Computed values

quartz (silicon(IV) oxide) (space group P3221), boron–lithium defect pair (B_Si–Li_i), charge 0, C1 but nearly C2 symmetry, local vibrational mode: the 2nd highest of 4, mostly of atoms other than the defect's B, in a phonon gap / RPBE at r2SCAN's lattice (remark: its lab check passed, but had no case like this) / harmonic vibrational frequency 927 cm⁻¹
otherwise H-terminated Si(001)-2×1, band of the antisymmetric deformation of GeH3 bonded to Si (4 modes per cell) at the reacting site after the step Ge2H6(g) → GeH3* + GeH3* (at the two atoms of one dimer (bare Si and bare Si)), 2.4 nm² per periodic cell / GGA-PBEsol (remark: the product may have lower forms) / harmonic vibrational frequency (intensity-weighted average) 842 cm⁻¹